## Hg₂BiSbO₆ (R3̄)
r2SCAN meta-GGA results
enthalpy of formation: -1.0 eV atom⁻¹

## BeHgZn₈Se₆Te₄ (C2)
SOGGA results
enthalpy of formation: -0.5 eV atom⁻¹